Simulation summary

Within r²SCAN+rVV10, the etch step *TiF2 + *O + HF(g) + HF(g) → *TiF2-F + *O-H + HF(g) (HF splitting its H-F bond over TiF2 and O, with a second HF as the proton's relay) on fluorinated anatase TiO2(101), with 5.2 terminal F and 5.2 bridging F per nm² (1.16 nm² supercell) is found to have a newly formed Ti–F bond distance in the product state of 1.77 Å and a newly formed O–H bond distance in the product state of 0.98 Å.